formula	functional	remark	result
P6_3mc beryllium oxide (11-20) deposited on F-43m gallium nitride (110)	r²SCAN+rVV10	-	ideal work of separation 0.69 J/m²; shortest nearest-neighbour distance across the interface 1.64 Å; interface dipole barrier 0.30 eV
P42/n Hf3Ge(100) on Pm-3m SrTiO3(100)	r²SCAN+rVV10	this method failed a lab check: work of separation	ideal work of separation 3.06 J/m²